Within rev-vdW-DF2//r2SCAN+rVV10, the reaction H2S(g) → S(surface) + H2(g) on S-covered Mo(211) at a coverage of 4.1 S atoms/nm², starting from the clean surface (cell area 0.97 nm²) (remark: r2SCAN+rVV10 missed its lab check; r2SCAN+rVV10's magnetism here may be an artefact) is found to have a mean differential reaction energy over the range from zero to this coverage of -2.87 eV.
Within r2SCAN+rVV10 with HSE06 band edges, In on Bi's site in rhombohedral Bi2Te3 (space group R-3m) (remark: spin-orbit coupling matters here, and is left out; a charge may not be stable; this method missed its lab check) is found to have a charge-state transition level (0/-1) referenced to the VBM of 0.81 eV and a charge-state transition level (0/-1) under the CBM of 0.04 eV.